First-principles data

Calculations on the gas-phase protolysis Ir(EtCp)(chd) + HCOOH → Ir(HCOO)(chd) + EtCpH (EtCpH: 1-ethylcyclopentadiene, chd: 1,3-cyclohexadiene) with r2SCAN-D4//ωB97X-D3(BJ) (remark: the same calculation in ωB97M-V missed its lab check on transition metals' reaction enthalpies) yield a 298 K reaction enthalpy of 106.3 kJ mol⁻¹.